First-principles data

We ran r²SCAN on hexagonal NpIrSn (space group P-62m) and found that its density of states within about 0.2 eV of the Fermi level is 0.778 states/eV per atom, its spin polarisation near the Fermi level is 57.86 % and its largest spin moment on one atom is 3.574 μB.

We ran HSE on the (010) facet of orthorhombic IrF4 (space group Fdd2) (t_film = 16.7 Å) and found that its mean distance to the nearest neighbour is 1.880 Å, its distance between the film's outermost nuclei is 18.40 Å and its shortest distance between two atoms is 1.819 Å.